DFT results

LDA+SOC gives ReRh2 (Immm) a density of states within about 0.2 eV of the Fermi level of 0.904 states/eV per atom and a mean Fermi velocity of 4.399 10⁵ m/s.
HSE06 hybrid DFT predicts that HfTiGe2Te2 (P4mm) has an elastic constant C44 of 73.01 GPa, a Poisson's ratio (Hill average) of 0.218, a longitudinal speed of sound in a polycrystal of 4.764 km/s, a transverse speed of sound in a polycrystal of 2.861 km/s and an elastic Debye temperature of 346.4 K.